Computed values

crystal & symmetry & functional & result \\
\hline
MgO6RuSr2 & No. 148 & r2SCAN & T_Curie 184 K; mean-field ordering temperature 265 K; θ_CW 265 K; bandwidth of spin-wave excitations 116 meV \\
Ag2Au6Sn & C2/m & r2SCAN & silver electric field gradient (V_zz) -1.34 ×10²¹ V/m²; EFG asymmetry parameter η at the Ag site 0.25; tin electric field gradient (V_zz) 2.70 ×10²¹ V/m²; EFG asymmetry parameter η at the Sn site 0.37 \\
Ca5Zn3 & No. 123 & r2SCAN & free-carrier plasma energy without interband screening 4.69 eV; lowest of the three principal unscreened plasma energies 4.58 eV; lowest volume plasmon energy E_p 9.65 eV; LSPR quality factor −ε′/ε″ (λ = 633 nm) 2.0; percentage of solar radiation absorbed by an opaque slab 30 %; visible light transmittance of a 10 nm film 57 % \\
V5As4 & I4/m & r2SCAN & unscreened plasma frequency 1.89 eV; √⟨v_F²⟩ 2.08 ×10⁵ m/s; bulk resistivity × electron mean free path 31.5 ×10⁻¹⁶ Ω m²; lowest free-carrier plasma energy 1.45 eV; maximum plasma frequency 2.55 eV; electrical resistivity times electron mean free path (ρ·λ) for transport along the best axis 19.1 ×10⁻¹⁶ Ω m² \\
C6H5O3N & P21 & r2SCAN+rVV10 shifted to the HSE06 gap & refractive index at 589 nm in a direction 21° from the a axis 1.59; refractive index n along [010] at λ = 589 nm 1.99; refractive index at 14° from [001] at a wavelength of 589 nm 2.00 \\
Ag2Ba4N & No. 11 & r2SCAN & μ_0M 0.013 T; P(E_F) -20 % \\
AsCaFeO5 & No. 19 & r2SCAN+U & number of electrons in occupied 2p states per O atom 5.1; occupied O 2p band center relative to the valence band maximum -3.20 eV \\
PrFeGe3 & I4mm & r2SCAN & interband part of Im ε(ω) at a photon energy of 0.5 eV 36; interband part of Im ε(ω) at a photon energy of 0.75 eV 35; interband part of Im ε(ω) at a photon energy of 1 eV 29; interband part of Im ε(ω) at a photon energy of 1.25 eV 34; interband part of Im ε(ω) at a photon energy of 1.5 eV 31; interband part of Im ε(ω) at a photon energy of 2 eV 26 \\